DFT results

Q: What does rev-vdW-DF2 give for the H-transfer step from adsorbed C$_2$H$_5$ to the Mo(111) surface, C$_2$H$_5$* → CH$_3$CH* + H* (remark: this method missed its lab check)?
A: The activation energy from the adsorbed reactant is 0.71 eV.

Task: estimate the r²SCAN+rVV10//rev-vdW-DF2 result for the surface reaction cyclo[C(CH$_2$CH$_3$)CH$_2$CH$_2$CHCHCH](ads) → cyclo[C(CH$_2$CH$_3$)CH$_2$CHCHCHCH](ads) + H(ads) on Ru(0001) (remark: the same calculation in rev-vdW-DF2 missed its lab check).
Answer: activation energy from the adsorbed reactant 0.01 eV and E$_{TS}$ relative to the gas-phase reactant -2.98 eV